Simulation summary

Crystal	Space group	Theory	Vzz at the N nucleus [×10²¹ V/m²]	η of the EFG at N	Magnitude of the N quadrupole coupling constant [MHz]	Highest zero-field quadrupole resonance frequency of the N nuclei [MHz]	Vzz at the Cl nucleus [×10²¹ V/m²]	η of the EFG at Cl
triclinic NBrCl	P-1, no. 2	r2SCAN+rVV10	-11.4	0.01	5.63	4.24	-26.0	0.45